{"compound": "amorphous InGaZnO4 generated with a cooling rate of 270 K/ps", "system": "O atom (bonded to 1 Ga and 3 Zn; 2.84 Å from the defect) at an O vacancy holding one H (charge -1; as H on metal; the missing O was bonded to 2 In and 2 Zn; nearest metals Zn at 1.7 Å, Zn at 1.9 Å, In at 2.7 Å, In at 2.7 Å and Ga at 3.2 Å)", "method": "r2SCAN", "remark": "such values missed their lab check; a learned potential made the glass; metals trap two of the electrons, and in HSE06 such forms are almost never as stable as charge +1; includes a lasting rearrangement of the glass; the sign means little, as η is near 1", "¹⁷O quadrupole coupling constant (C_Q) [MHz]": 3.05, "quadrupolar asymmetry": 0.94}